Mn4AlSnC2(11-20) in P-6m2, 7.3-Å-thick slab by HISS (remark: not the ground state) -> calculated band gap 0.00 eV
Li3TaO4 in P2/c by r2SCAN -> lattice parameter a 6.007 angstrom, b-axis lattice constant 5.984 angstrom, lattice parameter c 12.77 angstrom
Ru2Ir2Co in Immm by PET-OMat-S (machine-learned potential) -> volume per atom 13.5 Å³ per atom
Al3P2As in P-4m2, neutral Al vacancy (site 4 of 4), 48-atom cell, from the pure elements by rSCAN (remark: doubtful: it includes the strain energy of another functional's geometry) -> energy of formation 4.45 eV
Mg7TiH16 in Fm-3m, neutral Mg vacancy (site 1 of 2), 24-atom cell by rMS-RPBEl -> density of states within about 0.4 eV of the Fermi energy 0.175 states/eV per atom, total magnetization of the cell 0.638 μB, largest atomic spin magnetic moment 0.412 μB
YScZnIn(110) in F-43m, 10.0-Å-thick slab by PBEsol -> surface energy 1.19 J/m^2
SrRh2SiGe in P4/nmm by PBEsol -> elastic constant C44 53.45 GPa, ν_H 0.335, polycrystalline longitudinal sound velocity 5.075 km/s, polycrystalline transverse sound velocity 2.526 km/s, θ_D from the mean sound velocity 323.7 K
θ-manganese mononitride in I4/mmm, vanadium on the manganese site, 1 out of 16 by r2SCAN -> ΔE_sub -0.83 eV
Li2EuGeS4(100) in I-42m, 16.2-Å-thick slab by HSE06 -> net magnetization 0.88 μB per atom
CaAg2Zn2 in I4/mmm, neutral V_Ca, 25-site supercell, all Δμ = 0 relative to the elemental phases by MS-B86bl (remark: doubtful: it includes the strain energy of another functional's geometry) -> energy of formation 2.80 eV
RbNaHg2Br6(11-20) in R-3, 7.1-Å-thick slab by HSE06 (remark: doubtful: the cells may differ in a second way, such as a distortion that only some of them made, so their differences needn't come from the stated change) -> ionization potential (IP) 7.40 eV
Co2AsTe2, 2D sheet by r²SCAN+SOC -> density of states within about 0.4 eV of the Fermi energy 0.466 states/eV per atom
YSc5AlN7 in Cm by RS-DDH -> calculated widest DOS gap near the Fermi level E_F 1.002 eV, calculated E_LUMO − E_HOMO 1.002 eV
Y6MnSn2(10-10) in P-62m, 20.9-Å-thick slab by optB88-vdW -> calculated band gap 0.00 eV
TiNb4TaC6 in P1, neutral V_Nb (site 1 of 4), 36-atom supercell by LDA -> density of states within about 0.4 eV of the Fermi energy 0.309 states/eV per atom
In3Al2NP4(010) in Cm, 3.9-Å-thick slab by HSE06 -> calculated band gap 2.94 eV
HfSi2 in C2/c, Rh substituting for Si (next to 4 Hf and 4 Si), 1 in 20 by r2SCAN -> lattice parameter a 3.674 angstrom, b-axis lattice constant 14.50 angstrom, lattice parameter c 3.648 angstrom, average of the 8 shortest interatomic distances from the doping site 2.675 angstrom, volumetric strain based on volume per atom 0.053 %
HfZrAsP(11-20) in P-6m2, 5.5-Å-thick slab by PBEsol -> WF 4.08 eV
SrPt2CuSi2(10-10) in P-3m1, 7.2-Å-thick slab by HSEsol -> calculated band gap 0.00 eV
TiW6 in R-3 by PET-OMAD-S (machine-learned potential) -> Voigt–Reuss–Hill shear modulus 101.7 GPa, E_Hill 270.3 GPa, elastic constant C11 400.9 GPa, elastic constant C12 193.1 GPa, elastic constant C13 192.9 GPa, elastic constant C33 400.4 GPa
Ag7Cu2 in C2/m, neutral V_Cu, 36-atom supercell by r2SCAN -> average outward breathing displacement of the defect's nearest neighbours -0.041 angstrom, maximum displacement of a host atom from its unrelaxed position 0.070 angstrom
HfZrSbAs in P-3m1, P_As (next to 6 Zr), 1 out of 8 by TASK -> density of states within about 0.4 eV of the Fermi energy 0.265 states/eV per atom
BaSr8Ca4(100) in I4/m, 14.8-Å-thick slab by PBEsol -> calculated band gap 0.00 eV
RbNbCl6 in R-3 by r2SCAN -> volume per atom 27.7 Å³ per atom
Nb2WSe2S4 in Cm by HSE06+D3(BJ) (remark: doubtful: it includes the strain energy of another functional's geometry) -> alloy formation enthalpy from the C2/m parent compounds Nb2WSe6 and Nb2WS6 4.278 meV per atom
potassium chromite (KCrO2) in P63/mmc, neutral V_Cr, 32-atom supercell by PBEsol+U (remark: not the ground state) -> total magnetization of the cell 18 μB, largest atomic spin magnetic moment 2.920 μB
Nb7Ru in I4/mmm, neutral V_Nb (site 1 of 3), 32-atom supercell by PBEsol -> density of states within about 0.4 eV of the Fermi energy 0.914 states/eV per atom
Mg2Cd3S5(100) in Imm2, 8.1-Å-thick slab by HSE06 -> surface energy 0.48 J/m^2
In4AsPSb2 in I-4 by LDA -> alloy formation enthalpy from the I-42d parent compounds In2PSb and In2AsSb 0.751 meV per atom
Gd2CuS2Te2O14 in P-1, neutral V_O (site 3 of 7), 42-atom supercell by PBEsol -> average outward breathing displacement of the defect's nearest neighbours -0.303 angstrom, maximum displacement of a host atom from its unrelaxed position 0.692 angstrom
AlB2N3, O_N in a sheet, O doping level: 16.7% by r²SCAN+D3(BJ)-ATM -> total magnetization of the cell 1 μB, largest atomic spin magnetic moment 0.119 μB
Sn3Si2GeN8 in Cm by r2SCAN (remark: doubtful: two programs disagree under PBEsol) -> formation enthalpy -0.15 eV/atom